DFT results

## InGa3P4 [R3m], neutral Ga-on-P antisite (site 3 of 4), 32-atom cell
PBEsol results
remark: doubtful
cell spin magnetic moment: 0.129 μ_B
maximum site-projected spin moment: 0.011 μ_B

## GaO6Sc3 [No. 148], Cd substituting for Sc (site 1 of 2), 1 in 12
r2SCAN results
cell spin magnetic moment: 1 μ_B
maximum site-projected spin moment: 0.106 μ_B

## Ga2SSe2 [No. 1], As substituting for Se (site 1 of 4), 25% As
r2SCAN results
remark: doubtful: the moment doesn't fit the electron count, so bands are partly filled on this k-mesh
cell spin magnetic moment: 0.515 μ_B
maximum site-projected spin moment: 0.108 μ_B

## AlCu2InO4 [No. 166], Hg substituting for In, 1 in 4
AM05 results
remark: doubtful: a missing or small moment may come from starting with too little spin, or none
cell spin magnetic moment: 0.000 μ_B
maximum site-projected spin moment: 0.000 μ_B

## N5Sc4Y [No. 12], neutral Sc-site vacancy (site 2 of 2), 30-atom cell
PBE results
remark: doubtful: the moment doesn't fit the electron count, so bands are partly filled on this k-mesh
cell spin magnetic moment: 1.142 μ_B
maximum site-projected spin moment: 0.154 μ_B

## BaBiNa [No. 157], neutral native Na interstitial, 27-atom cell
HSEsol results
remark: doubtful
cell spin magnetic moment: 1 μ_B

## BiLi7O6 [No. 146], N substituting for O (5-fold site), 1 in 12
PBE results
cell spin magnetic moment: 1 μ_B
maximum site-projected spin moment: 0.843 μ_B

## nitratine (NaNO3) [R-3c], neutral N vacancy, 30-atom cell
r2SCAN results
cell spin magnetic moment: 1 μ_B
maximum site-projected spin moment: 0.292 μ_B